Within GGA-PBE, Li2KPS4 in I-42m is found to have an elastic stiffness coefficient c13 of 18.35 GPa, an elastic stiffness coefficient c33 of 34.04 GPa, an elastic stiffness coefficient c44 of 16.85 GPa, a Poisson's ratio (Voigt–Reuss–Hill average) of 0.263, a longitudinal acoustic velocity (polycrystalline average) of 4.988 km s⁻¹ and a transverse acoustic velocity vT in polycrystalline form of 2.829 km s⁻¹.
Within WC, InAlN2 in R3m (at 6 GPa) is found to have a cell volume per atom of 12.6 Å3/atom.